crystal & system & method & remark & result \\
\hline
α-cristobalite SiO2(101) with 4.9 single silanols per nm² & etch step (*O)3SiF + HF(g) + H2O(g) → (*O)2SiF2 + *OH + H2O(g) (HF breaking the Si-O back bond, with H2O as the proton's relay; biaxially strained by +4%), 1.76 nm² cell & RPBE//r²SCAN+rVV10 & not checked against measurements & co-adsorption energy of both molecules before reaction (negative if bound) -0.77 eV; reaction energy (from the separated reactants to the separated products) 0.29 eV; reaction energy (from the separated reactants to the separated products, at the best site found) 0.01 eV; reaction energy (from the separated reactants to the adsorbed products, before desorption) 0.07 eV; desorption energy of the gaseous product 0.21 eV \\
β-Si3N4(0001) surface with 6.0 NH2 and 6.0 NH groups per nm² & etch step (*N)2TiF2 + HF(g) + H2O(g) → (*N)TiF3 + *NH + H2O(g) (HF breaking the Ti-N back bond, with H2O as the proton's relay; once the site has reacted with 1 HF; Ti in place of the reacting Si atom; the site also has a dative bond to *NH2), 1.50 nm² cell & HSE06-D3(BJ)//r²SCAN+rVV10 & not checked against measurements; a proton is already shared or passed in the adsorbed state & co-adsorption energy of both molecules before reaction (negative if bound) -1.29 eV \\